DFT results

Within HSE, Hf_Ga in rhombohedral GaInZnO4 (R3m) is found to have a distance between Hf and its nearest neighbor O in the +1 charge state of 1.97 Å and an off-center displacement of Hf (charge state +1) of 0.02 Å.

Within HSE, Hf_Y in trigonal YOF is found to have a distance between Hf and its nearest neighbor O in the +1 charge state of 2.06 Å, an off-center displacement of Hf (charge state +1) of 0.12 Å, a distance between Hf and its nearest neighbor O in the 0 charge state of 2.04 Å, an off-center displacement of Hf (charge state 0) of 0.12 Å, a distance between Hf and its nearest neighbor O in the -1 charge state of 2.02 Å and an off-center displacement of Hf (charge state -1) of 0.13 Å.

Hf_Si in sinoite (Si2ON2) was studied in HSE (remark: this charge state isn't settled), where its distance between Hf and its nearest neighbor O in the 0 charge state equals 1.91 Å, its off-center displacement of Hf (charge state 0) equals 0.21 Å, its distance between Hf and its nearest neighbor O in the -2 charge state equals 2.03 Å and its off-center displacement of Hf (charge state -2) equals 0.48 Å.

Within HSE, Hf_Zr in tetragonal ZrSiO4 (I41/amd) (remark: this charge state isn't settled) is found to have a distance between Hf and its nearest neighbor O in the 0 charge state of 2.13 Å and an off-center displacement of Hf (charge state 0) of 0.00 Å.